Calculated properties

Q: What does HSE06 give for oxygen vacancy (V_O) in a-InGaZnO$_4$ (sample #6, 168 atoms) (remark: a learned potential made the glass; not checked against measurements)?
A: The long-range E$_m$ from the lowest-energy site in the +2 charge state is 1.41 eV.